{"compound": "α-MoHg2O4", "space_group": "C2/c", "system": "atomically thin sheet, 2 layers", "method": "rev-vdW-DF2", "electron affinity [eV]": 5.10}
{"compound": "TaAlO4", "space_group": "I41md", "system": "(110) face, 9.2 Å film", "method": "HSE06@PBE", "electron affinity [eV]": 4.23}
{"compound": "MoWTe4", "space_group": "C2/m", "system": "atomically thin sheet, 2 layers", "method": "optB88-vdW", "electron affinity [eV]": 3.91}
{"compound": "InSbTe3", "system": "atomically thin sheet", "method": "HSE", "remark": "doubtful", "electron affinity [eV]": 4.84}
{"compound": "AlInAs2", "space_group": "P3m1", "system": "(11-20) face, 6.2 Å film", "method": "HSEsol", "electron affinity [eV]": 4.25}
{"compound": "Cd5HgSe3Te3", "space_group": "Cm", "system": "(010) surface, 20.0 Å film", "method": "GGA-PBEsol", "electron affinity [eV]": 4.70}
{"compound": "CrOCl", "system": "atomically thin sheet", "method": "r²SCAN", "electron affinity [eV]": 4.83}
{"compound": "Ga2TeSe", "system": "atomically thin sheet", "method": "HSE06@PBE", "remark": "doubtful", "electron affinity [eV]": 4.11}
{"compound": "CdSb", "space_group": "Pbca", "system": "(001) face, 8.5 Å film", "method": "r²SCAN", "electron affinity [eV]": 3.76}
{"compound": "HfGeTe4", "space_group": "Cmc21", "system": "(110) face, 7.7 Å film", "method": "GGA-PBE", "electron affinity [eV]": 4.29}
{"compound": "AsSbCl3I3", "space_group": "P3", "system": "atomically thin sheet, 2 layers", "method": "PBE+D3(BJ)", "remark": "doubtful", "electron affinity [eV]": 4.72}
{"compound": "LiSbO2", "space_group": "P4mm", "system": "atomically thin sheet, 1 layer", "method": "LDA", "remark": "doubtful", "electron affinity [eV]": 3.44}
{"compound": "SnSi3H", "system": "sheet, with F for the outermost H", "method": "r²SCAN", "electron affinity [eV]": 5.83}
{"compound": "β-Zn2BaAs2", "system": "(101) face, 3.9 Å film", "method": "GGA-PBE", "electron affinity [eV]": 2.87}
{"compound": "chalcopyrite InAgSe2", "space_group": "I-42d", "system": "(110) face, 8.8 Å film", "method": "GGA-PBE", "electron affinity [eV]": 4.58}
{"compound": "Sb4Se3Te3", "space_group": "Cm", "system": "atomically thin sheet, 2 layers", "method": "PBE+D3(BJ)", "remark": "doubtful", "electron affinity [eV]": 4.85}